Simulation summary

| Formula | Method | Interface energy [J/m²] |
|---|---|---|
| interface between Gd3Si5 and AlN(000-1) | r2SCAN | 1.17 |
| interface between CuSe2 and BAs(001) | r2SCAN | 0.50 |